Simulation summary

compound; space group; functional; cell volume per atom [Å3/atom]
Sc2SbSe; C2/m; r2SCAN+D3(BJ)+SOC; 22.4
Cd2STe; I-42d; Stillinger-Weber (force field); 29.1